Simulation summary

## orthorhombic Ti2LaKO6 (Amm2), neutral O vacancy (site 3 of 3), relative to the pure elements, supercell of 30 atoms
SevenNet-0+D3(BJ) (machine-learned potential) results
formation enthalpy: 4.48 eV

## rhombohedral Sb (R-3m), neutral C interstitial, 32-atom cell, from the pure elements
PET-OMat-S (machine-learned potential) results
formation enthalpy: 3.80 eV